aluminum antimonide (AlSb) (F-43m, no. 216), Al-site Ge at the 30° Sb-core Shockley partial, Burgers vector 1/6⟨112⟩, line along ⟨110⟩, glide plane (111), core structure: glide set, with its core atoms paired along the line, one defect per 17.5 Å of line / dielectric-dependent r2SCAN hybrid on r2SCAN geometries (remark: the same calculation in r2SCAN missed its lab check in Si; the core shifts or is rebuilt, so it depends on the defects' spacing; includes the potential of a charged line, which depends on the cell) / Eb to the dislocation (Eb > 0 attractive), EF at midgap, q_core = -1, q_bulk = +1: 0.36 eV
amorphous phase of HfSiO₄, reaction Si-O + H2S → Si-SH + H-O of one molecule with one Si-O bond, at one 1.66 Å bond picked as typical, with the attacked Si bonded to 4 O, and the leaving O to 1 Si and 2 Hf at angles of 100° and 101° to the bond, in the product / r2SCAN+rVV10 (remark: a learned potential made the glass; other bonds change too) / d(Si–O) between the attacked and leaving atoms: 2.95 angstrom / distance of the molecule's sulfur atom from the attacked silicon atom: 2.12 angstrom / S(molecule)–H(transferred) distance: 2.36 angstrom / O···H distance (leaving atom to transferred atom): 0.97 angstrom
F-terminated bixbyite Y₂O₃(111) (3.1 F nm⁻²), reaction Y* + 3 F* + CH3OH(g) → Y vacancy + YF2(OCH3)(g) + HF(g) at a top Y atom (originally bonded to 3 O and 3 F), 1.94 nm² cell / rev-vdW-DF2//r2SCAN+rVV10 (remark: r2SCAN+rVV10 missed its lab check on which materials etch) / ΔE_overall per atom removed: 8.40 eV
amorphous SiO₂ with 4.1 OH/nm², band of the O-H stretch of OH bonded to Hf (the lower in wavenumber of 2 such; one mode per cell) at the reacting site before the step O-H* + O-Hf(OH)3* → (O)2Hf(OH)2* + H2O (earlier: HfCl4 binds at O-H and loses Cl as HCl, then H2O replaces the grafted group's Cl with OH, releasing HCl (three times)), 1.5 nm² cell / rev-vdW-DF2 (remark: one small patch, and a learned potential made the glass) / bond length averaged over the stretching bonds: 0.971 angstrom